Within PBE+D3(BJ), Nb at the Ta position (Nb_Ta) in TaSnSe4 (P-3m1) (1 in every 4 substituted) is found to have a substitution energy of -0.13 eV.
Ga3AsSb2 (110) (Cmc21) (12.4 Å thick layer) was studied in MACE-MPA-0 (machine-learned potential), where its surface energy equals 0.40 J/m².